Q: What does r2SCAN give for PtCuLa2O6 in P21/c, No. 14?
A: The effective mass of electrons is 2.60 mₑ.

Q: What does r²SCAN+rVV10 give for AuSbSe in Pc, No. 7?
A: The effective mass of electrons is 0.40 mₑ.

Q: What does r2SCAN give for YLiSiO4 in P21/c, No. 14?
A: The effective mass of electrons is 0.64 mₑ.

Q: What does r²SCAN+rVV10 give for CdErCsSe3 in Cmcm, No. 63?
A: The effective mass of electrons is 0.53 mₑ.

Q: What does r2SCAN give for PdZnF4 in I-4, No. 82?
A: The effective mass of electrons is 2.20 mₑ.

Q: What does r²SCAN+rVV10 give for C8H5N4NaO4 in P-1, No. 2?
A: The effective mass of electrons is 6.60 mₑ.

Task: estimate the r2SCAN result for BaZn2As2O8 in P21/c, No. 14.
Answer: effective mass of electrons 0.45 mₑ

Q: What does r²SCAN+U+rVV10 give for WSn2F8 in C2/m, No. 12?
A: The effective mass of electrons is 20.00 mₑ.

Task: estimate the r2SCAN result for AcOHS in P3m1, No. 156.
Answer: effective mass of electrons 0.44 mₑ

Q: What does r²SCAN+rVV10 give for Re2ZnO8 in P-3m1, No. 164?
A: The effective mass of electrons is 4.20 mₑ.

Q: What does r²SCAN+U+rVV10 give for Mn2MgI6 in C2/m, No. 12?
A: The effective mass of electrons is 1.50 mₑ.

Q: What does r2SCAN give for Ba5(O2)(PO4)3 in P63/m?
A: The effective mass of electrons is 39.00 mₑ.

Q: What does r2SCAN give for Au3Cu4YO12 in Im-3, No. 204?
A: The effective mass of electrons is 1.80 mₑ.

Q: What does r2SCAN give for AgCuHgGeS4 in I-4?
A: The effective mass of electrons is 0.10 mₑ.

Task: estimate the r2SCAN result for AlYCaO4 in I4mm, No. 107.
Answer: effective mass of electrons 0.61 mₑ

Task: estimate the r²SCAN+rVV10 result for Cs4OF2 in Pbam, No. 55.
Answer: effective mass of electrons 0.45 mₑ

Q: What does r2SCAN give for ZnTe6O13 in R-3, No. 148?
A: The effective mass of electrons is 4.20 mₑ.

Q: What does r2SCAN give for Ga2ZnSe2S2 in C2, No. 5?
A: The effective mass of electrons is 0.22 mₑ.

Q: What does r²SCAN+U give for GaNi2YSr2O7 in Ima2, No. 46?
A: The effective mass of electrons is 1.10 mₑ.

Q: What does r²SCAN+rVV10 give for HgK2BrCl3 in R-3m, No. 166?
A: The effective mass of electrons is 0.50 mₑ.

Q: What does r2SCAN give for Al2MnH5 in I4mm, No. 107?
A: The effective mass of electrons is 0.96 mₑ.

Q: What does r2SCAN give for Sr3LaZnRuO8 in Amm2?
A: The effective mass of electrons is 6.70 mₑ.

Task: estimate the r2SCAN result for LaTiTaO6 in Pna21.
Answer: effective mass of electrons 2.20 mₑ

Task: estimate the r²SCAN+U result for Sr4Ti3MoO12 in C2/m.
Answer: effective mass of electrons 0.75 mₑ